Calculated properties

211 MAX phase Nb2AlC(10-11) surface, outermost layer C, subsurface Al and, on the other side, outermost layer Al, subsurface Nb by DFT-r2SCAN -> mean surface energy γ 2.47 J/m^2, directionally averaged mean tensile surface stress f 1.3 N/m
rhombohedral LaMg3Bi3 (R-3, rhombohedral), lanthanum vacancy (V_{La}), in the growth that favours it most by r2SCAN+rVV10 with HSE06 band edges -> charge-state +1 formation energy (EF at the VB maximum) 2.73 eV, charge-state 0 formation energy (EF at the VB maximum) 2.28 eV, charge-state -1 formation energy (EF at the VB maximum) 2.29 eV, charge-state -2 formation energy (EF at the VB maximum) 2.34 eV, charge-state -3 formation energy (EF at the VB maximum) 2.45 eV
AgInTeSe (Cc), (010) surface, ending in InTeSe over Ag, from the bulk band edges by DFT-HSE06 -> VBM depth below vacuum 5.7 eV
rhombohedral Sr2BiIrO6(0001) surface (R-3, rhombohedral), outermost layer a half layer of Bi, subsurface Sr, from the bulk band edges by DFT-r2SCAN -> conduction band minimum below the vacuum level 3.1 eV